Simulation summary

Within r2SCAN+rVV10, the reaction N-H* + SiMe3(NHSiMe3) → N-SiMe2(NHSiMe3)* + CH4 (first ligand exchange) on β-Si3N4(0001) slab with 6.0 NH2 and 6.0 NH surface sites per nm² (1.50 nm² supercell) is found to have a TS bond length of the new H-C bond of 1.74 Å, a TS bond length of the new Si-N bond of 1.87 Å, a saddle-point distance R(N···H) of the bond broken in the reaction of 1.11 Å, a saddle-point distance R(Si···C) of the bond broken in the reaction of 2.48 Å and a transition-state ν_imag (lower bound) of 482 cm⁻¹. Within r2SCAN+rVV10, the reaction O-H* + O-GaMe2* → (O)2GaMe* + CH4 (later ligand exchange; following O-H* + GaMe3 → O-GaMe2* + CH4; the grafted Ga is bonded to one O and one OH of the surface) on non-crystalline SiO2 with 4.1 surface OH per nm² (1.45 nm² surface cell) (remark: one patch of a glass that a learned potential made) is found to have a transition-state interatomic distance of the H–C bond made in the reaction of 1.44 Å, a transition-state interatomic distance of the O–H bond broken in the reaction of 1.23 Å, a transition-state interatomic distance of the Ga–C bond broken in the reaction of 2.12 Å and a lower bound on the magnitude of the imaginary frequency at the transition state of 1298 cm⁻¹.